First-principles data

compound	functional	remark	result
two H trapped at one O vacancy in amorphous In–Ga–O with an In:Ga cation ratio of 2:1	DD-PBE0	a learned potential made the glass; not checked against measurements; only 4 of 8 sites gave a value; in r2SCAN it would probably ionise first at some sites	standard deviation over sites of the lowest single-jump migration barrier (two metal–H to one metal–H plus OH, charge 0) 0.33 eV
H interstitial in amorphous InGaZnO₄ (cooling rate 270 K/ps)	DD-PBE0	a learned potential made the glass; not checked against measurements; in r2SCAN it would probably ionise first at some sites	site-to-site variation (standard deviation) of the lowest single-step migration energy, H moving among metals at charge -1 0.35 eV
amorphous Ga₂O₃ with an O vacancy	HISS	a learned potential made the glass; not checked against measurements	std. dev. over sites of the lowest single-hop barrier for the vacancy to move, charge +2 0.32 eV
H_O (one H on an O site) in amorphous In-Ga-Zn oxide with In:Ga:Zn = 1:3:2	HISS	a learned potential made the glass; not checked against measurements	standard deviation across sites of the minimum activation energy for a single hop of H from a metal to a hydroxyl, in the +1 charge state 0.26 eV; site-to-site variation (standard deviation) of the lowest single-step migration energy, H moving among metals at charge +1 0.87 eV